Computed values

[RPBE//rev-vdW-DF2] Rh(CH2CHCH2)(CH2CHCH)* fragmentation step giving Rh(CH2CHCH2)* + CH2CHCH* on an Rh(100) slab (remark: this method puts whole depositions too far uphill): reaction energy (each species adsorbed separately) = -0.03 eV